First-principles data

Q: What does r²SCAN give for N on O's site in amorphous InGaZnO4 of low density (5.53 g/cm³) (at an O site originally bonded to Ga at 1.88 Å, Zn at 1.99 Å, Ga at 2.02 Å, In at 2.31 Å) (remark: a learned potential made the glass; not checked against measurements, and a related check on crystals missed; a single hole may be bound too weakly; one site in one model)?
A: The effective electron correlation energy (U) is -0.58 eV.

Task: estimate the HSE06 + Boltzmann transport with a constant mean free path result for B11 TiAu (r2SCAN-optimized geometry) (remark: the same calculation in r2SCAN missed its lab check; so anisotropic that a polycrystal's value can lie far from the mean).
Answer: single-band carrier concentration at 295 K from the absolute value of the mean RH 4.29 ×10²² cm⁻³ and Hall mobility per nm of mean free path at 295 K 1.05 cm² V⁻¹ s⁻¹

Q: What does r²SCAN give for Mg-substituted polar orthorhombic HfO2 with Mg on 6.25% of cation sites and 3.12% of the O sites vacant to compensate it (one Hf30Mg2O62 quasi-random supercell as a single-domain (111) film, equibiaxial strain of 0%, Voigt axes set with 1 on the long axis and 3 on the polarization vector counted from the fluorite structure) (remark: not checked against measurements)?
A: The piezoelectric coefficient e33 is -0.87 C/m2, the piezoelectric coefficient e31 is -1.18 C/m2, the piezoelectric coefficient e32 is -1.10 C/m2, the piezoelectric coefficient e15 is -0.11 C/m2 and the piezoelectric coefficient e24 is 0.58 C/m2.

Task: estimate the harmonic transition-state theory on RPBE//rev-vdW-DF2 result for the surface reaction NH2NH_ads → NHNH_ads + H_ads on HfN(100), Hf/N termination (remark: the program warned about an electronic state).
Answer: log10 of the rate constant of the forward reaction in s⁻¹ at 200 °C 2.8, log10 of the rate constant of the forward reaction in s⁻¹ at 300 °C 4.5, log10 of the rate constant of the forward reaction in s⁻¹ at 400 °C 5.7 and common logarithm of the rate constant of the back reaction in s⁻¹ per site, at 300 °C and unit coverages -0.2

Task: estimate the ωB97M-V//ωB97X-D3(BJ) result for the gas-phase dissociation WHF5 → WF5 + H (remark: not checked against measurements).
Answer: energy required to break the bond at T = 0 K 1.91 eV

Q: What does r2SCAN on r2SCAN+rVV10 geometries give for one H2O molecule in P-doped amorphous SiO2 (PSG) with eight Si atoms for every P atom (simulation cell Si32P4O74) (remark: not checked against measurements; the glass is a bond-switching model; in some cells a lower path may be missing, or one of the path's saddles is unconfirmed, so the barrier may be too low)?
A: The median percolation barrier for permeation through 5 glass cells, each measured from the free gas is 0.34 eV and the activation energy for diffusion, from the most stable site to the top of the easiest path through the glass (median of 5 cells) is 0.79 eV.

Q: What does rev-vdW-DF2 give for solid Hf(C12H20N)(C7H7) (C12H20N has SMILES CC(C)(C)c1ccc(C(C)(C)C)[n-]1, C7H7 has SMILES C1=CC=C[CH-]C=C1) (hypothetical molecular crystal, P21/c, primitive cell containing 4 f.u., structure prototype: the Zr analog)?
A: The Hf-N bond length (avg.) is 2.347 Å, the Hf-C bond length (avg.) is 2.371 Å, the shortest intermolecular C···H distance is 2.72 Å, the minimum intermolecular H–H distance is 2.16 Å and the minimum intermolecular C–C distance is 3.41 Å.

Q: What does TASK on r2SCAN geometries give for ZnO in the P63mc structure containing 5.9×10²⁰ zirconium impurities per cubic centimeter on 1.39% of the zinc lattice positions (neutral dopants in a periodic supercell, undoped r2SCAN lattice parameters, without SOC) (remark: the same calculation in HSE06 missed its lab check)?
A: The electron optical mass parallel to c for the rigid-band host at equal carrier concentration is 0.447 m₀ and the optical effective mass perpendicular to the c axis (undoped host, rigid bands, same electron concentration) is 0.467 m₀.